Computed values

With SOGGA, we obtain for a (11-20) film of RbTeF6 (around 8 Å in thickness, indices relative to the ordered structure's axes, outermost F exchanged for Cl) a work function of 6.66 eV.
Calculations on 3R-CaGe2 with PBEsol yield an E_f of -0.51 eV atom⁻¹.
With PBEsol, we obtain for an Ag-on-Ir substitution (AgIr) (site 1 of 3) in Ir5Al in Cmmm, orthorhombic (1/30 substitution) a DOS within ~0.4 eV of E_F of 0.872 states/eV per atom.
With r2SCAN, we obtain for a Ni-on-Pd substitution (NiPd) in ZrPdIn5 in P4/mmm, tetragonal (x_Ni = 16.7%) a lattice parameter along the a axis of 4.623 Å, a c-axis length of 7.210 Å, an average nearest-neighbor distance at the 8-coordinate dopant site of 2.693 Å and a lattice volume change on a per-atom basis of -0.653 %.
With r²SCAN+SOC, we obtain for a neutral Ir-on-Mg antisite (IrMg) in Mg3Y3IrAgCu in P3, trigonal (27-atom supercell) a DOS within ~0.4 eV of E_F of 0.667 states/eV per atom.
With LAK, we obtain for a neutral Ba vacancy defect (VBa) in Ba2RuH6 in Fm-3m, cubic (36-atom cell, μ_i = μ_i(pure element)) (remark: doubtful: it includes the strain energy of another functional's geometry) an E_form of 5.65 eV.
With r2SCAN, we obtain for Ag2Sn2SiGe3Te8 in C2/m, monoclinic a volumetric mass density of 6.637 g/cm3, a nearest-neighbor distance averaged over all atoms of 2.948 Å, a lattice parameter along the a axis of 14.62 Å, a lattice parameter b of 8.460 Å, a c-axis length of 8.490 Å and an interaxial angle β in the conventional cell of 125.0 degrees.
Calculations on the (0001) In2Te3 surface in R-3c, rhombohedral (10.0 Å slab) with LDA yield an electron affinity (EA) of 5.51 eV.
Calculations on a neutral C vacancy in Ti3CS in Cmcm (30-atom cell) with r2SCAN yield a DOS within ~0.4 eV of E_F of 0.487 states/eV per atom.
With HSE06, we obtain for a Sr-on-Ca substitution (SrCa) in Ca2LaAgF8 in I4/mmm, tetragonal (1/4 substitution) (remark: doubtful: it includes the strain energy of another functional's geometry) a substitutional energy of -0.06 eV.
Calculations on an Ag-on-Au substitution (AgAu) (next to 2 Au, 2 In and 3 Sn) in Au4InSn2 in Pbam, orthorhombic (1/16 substitution) with r2SCAN (remark: doubtful) yield a DOS within ~0.4 eV of E_F of 0.295 states/eV per atom.
Calculations on a B-on-O substitution (BO) in anti-ThCr2Si2-type La2BiO2 (x_B = 10%) with r2SCAN yield a DOS within ~0.4 eV of E_F of 0.210 states/eV per atom.
With HSE06, we obtain for Y substituting for Sc (site 1 of 4) in Sc9ZrIn2 in P4/mmm (1 in 18) a substitutional energy of 0.36 eV.
With r2SCAN, we obtain for the (110) Ti2Ru surface in Cmcm, orthorhombic (8.9 Å slab) a calculated energy gap of 0.00 eV.
Calculations on Co2Pt2Ni3 in C2/m, monoclinic with PBEsol+SOC yield a calculated energy gap of 0.00 eV.
Calculations on a Ga-on-Ge substitution (GaGe) in stannite-type Cu2ZnGeS4 (1/5 substitution) with PBEsol yield a calculated maximum gap around the Fermi energy of 0.477 eV and a calculated gap between the highest occupied and lowest unoccupied levels of 0.000 eV. In the lab, undoped Cu2ZnGeS4 (stannite, I-42m) shows a band gap of 2.25 eV (300 K, direct).